First-principles data

Compound  System  Method  Remark  Electronic energy of the singlet relative to the triplet [eV]
gaseous Ni(allyl)⁻  triplet, anion of: (allyl)nickel  PBE0-D3(BJ)//ωB97X-D3(BJ)  the singlet is spin-contaminated, so the true gap is probably about twice this  0.17
gaseous MoCpF  name: (cyclopentadienyl)fluoromolybdenum  r2SCAN-D4//ωB97X-D3(BJ)  the singlet is spin-contaminated, so the true gap is probably about twice this  0.22
gaseous HfCl⁻  triplet, anion of: hafnium monochloride  r2SCAN-D4//ωB97X-D3(BJ)  the singlet is spin-contaminated, so the true gap is probably about twice this  0.11
gaseous IrCl2⁻  triplet, anion of: iridium dichloride  PBE0-D3(BJ)//ωB97X-D3(BJ)  the singlet is spin-contaminated, so the true gap is probably about twice this  0.39
gaseous CF3OO⁺  triplet, in loosely held pieces, cation of: trifluoromethylperoxyl radical  ωB97M-V//ωB97X-D3(BJ)  the singlet is spin-contaminated, so the true gap is probably about twice this  0.52
gaseous Rh(MeCp)2⁻  triplet, anion of: bis(methylcyclopentadienyl)rhodium  PBE0-D3(BJ)//ωB97X-D3(BJ)  a ground state's spin is unsure  0.06
gaseous MoBr2(CO)4  name: dibromotetracarbonylmolybdenum  PBE0-D3(BJ)//ωB97X-D3(BJ)  the singlet is spin-contaminated, so the true gap is probably about twice this  0.22
gaseous CoF(CO)3  name: tricarbonylfluorocobalt  ωB97M-V//ωB97X-D3(BJ)  a ground state's spin is unsure  0.50
gaseous Rh(OAc)  name: (acetato)rhodium  PBE0-D3(BJ)//ωB97X-D3(BJ)  the singlet is spin-contaminated, so the true gap may differ much  0.27
gaseous MoCpCl2⁺  triplet, cation of: dichloro(cyclopentadienyl)molybdenum  B2GP-PLYP-D3(BJ)//ωB97X-D3(BJ)  the singlet is spin-contaminated, so the true gap is probably about twice this  0.22
gaseous RhMe2⁺  triplet, cation of: dimethylrhodium  PBE0-D3(BJ)//ωB97X-D3(BJ)  the singlet is spin-contaminated, so the true gap may differ much; a ground state's spin is unsure  0.07
gaseous IrOCl2⁻  triplet, anion of: dichlorooxoiridium  PBE0-D3(BJ)//ωB97X-D3(BJ)  the singlet is spin-contaminated, so the true gap is probably about twice this  0.22
gaseous MoCl(CO)5⁺  triplet, cation of: pentacarbonylchloromolybdenum  PBE0-D3(BJ)//ωB97X-D3(BJ)  the singlet is spin-contaminated, so the true gap is probably about twice this  0.21
gaseous V(NMe2)3  name: tris(dimethylamido)vanadium  PBE0-D3(BJ)//ωB97X-D3(BJ)  the singlet is spin-contaminated, so the true gap is probably about twice this  0.44
gaseous Si(OMe)⁻  triplet, anion of: methoxosilicon  ωB97M-V//ωB97X-D3(BJ)  the singlet is spin-contaminated, so the true gap is probably about twice this  0.21
gaseous RhMeCl⁺  triplet, cation of: chloro(methyl)rhodium  r2SCAN-D4//ωB97X-D3(BJ)  the singlet is spin-contaminated, so the true gap is probably about twice this  0.28
gaseous Sn(OtBu)⁻  triplet, anion of: (tert-butoxo)tin  PBE0-D3(BJ)//ωB97X-D3(BJ)  the singlet is spin-contaminated, so the true gap is probably about twice this  0.21
gaseous RhCp(NH3)  name: ammine(cyclopentadienyl)rhodium  ωB97M-V//ωB97X-D3(BJ)  the singlet is spin-contaminated, so the true gap is probably about twice this  0.24
gaseous TiH3⁻  triplet, anion of: titanium trihydride  r2SCAN-D4//ωB97X-D3(BJ)  the singlet is spin-contaminated, so the true gap is probably about twice this  0.27
gaseous MoCpF2⁺  triplet, cation of: (cyclopentadienyl)difluoromolybdenum  B2GP-PLYP-D3(BJ)//ωB97X-D3(BJ)  the singlet is spin-contaminated, so the true gap may differ much; a ground state's spin is unsure  0.17
gaseous MoF2Cl⁺  triplet, cation of: chlorodifluoromolybdenum  B2GP-PLYP-D3(BJ)//ωB97X-D3(BJ)  the singlet is spin-contaminated, so the true gap is probably about twice this  0.30
gaseous SnF⁻  triplet, anion of: tin monofluoride  ωB97M-V//ωB97X-D3(BJ)  the singlet is spin-contaminated, so the true gap is probably about twice this  0.18
gaseous NiMe⁺  triplet, cation of: methylnickel  ωB97M-V//ωB97X-D3(BJ)  the singlet is spin-contaminated, so the true gap is probably about twice this  0.38
gaseous TeH⁺  triplet, cation of: tellurium monohydride  PBE0-D3(BJ)//ωB97X-D3(BJ)  the singlet is spin-contaminated, so the true gap is probably about twice this  0.39
gaseous ZrCpH2⁻  triplet, anion of: (cyclopentadienyl)dihydridozirconium  r2SCAN-D4//ωB97X-D3(BJ)  the singlet is spin-contaminated, so the true gap may differ much  0.14
gaseous ReF6⁻  triplet, anion of: rhenium hexafluoride  B2GP-PLYP-D3(BJ)//ωB97X-D3(BJ)  the singlet is spin-contaminated, so the true gap is probably about twice this  0.40
gaseous Ni(OMe)⁻  triplet, anion of: methoxonickel  ωB97M-V//ωB97X-D3(BJ)  the singlet is spin-contaminated, so the true gap is probably about twice this; a ground state's spin is unsure; an electronic state is unsure  0.24
gaseous IrBr2⁻  triplet, anion of: iridium dibromide  ωB97M-V//ωB97X-D3(BJ)  the singlet is spin-contaminated, so the true gap is probably about twice this  0.40
gaseous TiCpH  name: (cyclopentadienyl)hydridotitanium  r2SCAN-D4//ωB97X-D3(BJ)  the singlet is spin-contaminated, so the true gap is probably about twice this  0.36
gaseous SeS  name: selenium monosulfide  B2GP-PLYP-D3(BJ)//ωB97X-D3(BJ)  the singlet is spin-contaminated, so the true gap is probably about twice this  0.25
gaseous CH3OO⁺  triplet, cation of: methylperoxyl radical  ωB97M-V//ωB97X-D3(BJ)  the singlet is spin-contaminated, so the true gap may differ much; the ion is at best metastable  0.24
gaseous MoEtCl3  name: trichloro(ethyl)molybdenum  r2SCAN-D4//ωB97X-D3(BJ)  the singlet is spin-contaminated, so the true gap is probably about twice this  0.43